First-principles data

With r2SCAN meta-GGA, we obtain for CaAg₃Ti₄O₁₂ (space group Im-3) a volume per atom of 10.9 Å3/atom.
With r2SCAN+U, we obtain for PbNi₂O₃ (space group P4/nmm) a volume per atom of 13.1 Å3/atom.
Calculations on Cu₂ZnGe₅P₈ (space group P-4) with r2SCAN meta-GGA yield a volume per atom of 19.3 Å3/atom.
Calculations on CdV₂O₄(OH)₂ (space group Pnma) with r2SCAN+U yield a volume per atom of 10.3 Å3/atom.
Calculations on FeOF (space group Cmmm) with r2SCAN+U yield a volume per atom of 11.0 Å3/atom.
With r2SCAN meta-GGA, we obtain for Ti(SO₄)(OH)₂ (space group P-1) a volume per atom of 12.2 Å3/atom.
Calculations on Sn₄TeSe₃ (space group P2₁3) with r2SCAN+rVV10 yield a volume per atom of 29.2 Å3/atom.
Calculations on LiTa₄C₁₄S₈ (space group P3) with r2SCAN+rVV10 yield a volume per atom of 13.8 Å3/atom.